{"formula": "Ga9In2GeAs12", "sg": "P3m1", "case": "middle pair", "xc": "MACE-MPA-0 (machine-learned potential)", "defect pairing energy (negative when pairing is favourable) [eV]": 0.046}
{"formula": "Si4O7N", "sg": "P1", "case": "middle pair", "xc": "PET-OMat-S (machine-learned potential)", "defect pairing energy (negative when pairing is favourable) [eV]": -0.062}